Computed values

tetragonal CaPtN [P42/mmc], neutral V_Ca, supercell size: 24 atoms, reference: pure elements by rSCAN (remark: doubtful: it includes the strain energy of another functional's geometry) → formation energy 3.8 eV
triclinic RbBr2Cl [P-1] by DFT (PBEsol) → lattice constant a 6.142 Å, lattice constant b 7.336 Å, lattice constant c 8.679 Å
Bi2Te3SeCl8 [P1] by r²SCAN+D3(BJ) → volume 32 Å³ per atom
monoclinic Nb2V5Mo5 [C2/m], neutral Vac_V (next to 6 Mo, 4 Nb and 4 V), 36-site supercell by hybrid DFT (HSE06) → density of states within about 0.4 eV of the Fermi level 0.757 states/eV per atom
trigonal Sc3NiGa2Al3 [P31m], Cd_Ga, 1 in every 6 substituted by mBEEF (remark: doubtful: it includes the strain energy of another functional's geometry) → substitution energy 1.2 eV
B11 TiAu [P4/nmm], Ge substituting for Ti, 1 in 16 by DFT (PBEsol) → substitution energy 0.7 eV
tetragonal Ra2GeO4 [I4/mmm] by DFT (PBEsol) → theoretical band gap 2.1 eV
monoclinic Y4Co4Ga(010) surface [C2/m], 8.0 Å slab by DFT (PBEsol) → density of states within about 0.2 eV of the Fermi level 0.812 states/eV per atom
hexagonal CaPtP(11-20) surface [P-6m2], 10.0 Å slab by vdW-DF → theoretical band gap 0.0 eV
hexagonal Zr6RuInSi [P-6] by PBEsol+DMFT → largest lasting moment of a d shell in the paramagnet 0.032 μB, largest instantaneous moment of a d shell 1.498 μB, mass enhancement of the quasiparticles 1.010
trigonal WTi2O6(10-10) surface [P-31m], 12.9 Å slab by HSEsol (remark: doubtful: this k-mesh is coarse for a metal) → work function 3.2 eV
hexagonal Ta2WVS8 [P-6m2], Bi_Ta, 1 in every 6 substituted by r²SCAN+D3(BJ) → density of states within about 0.4 eV of the Fermi level 0.299 states/eV per atom, spin polarisation near the Fermi level -9.91 %, largest spin moment on one atom 1.056 μB
monoclinic MnFeSi2 [P21], neutral V_Mn, 32-site supercell by hybrid DFT (HSE06) → density of states within about 0.4 eV of the Fermi level 0.268 states/eV per atom, spin polarisation near the Fermi level -14.12 %, net spin moment of the cell 29.69 μB, largest spin moment on one atom 2.966 μB
trigonal La6AuAg2 [P-3m1] by DFT (LDA) (remark: doubtful: it includes the strain energy of another functional's geometry) → formation energy -0.2 eV per atom
Ti2Pt9Pd [P4/mmm] by hybrid DFT (HSE06) → density of states within about 0.4 eV of the Fermi level 0.560 states/eV per atom
tetragonal MgLa5Sc2 [I4mm], In_Mg, 1 in every 4 substituted by DFT (PBEsol) → lattice constant a 6.931 Å, lattice constant c 9.941 Å, mean distance from the doped site to its 12 nearest neighbours 3.408 Å, change in volume per atom -0.458 %